DFT results

| formula | symmetry | method | bulk elastic modulus [GPa] |
|---|---|---|---|
| Sr3Ir4Ga4 | I-43m | r²SCAN | 109 |
| Hf3ZrN3 | I-43m | r²SCAN | 222 |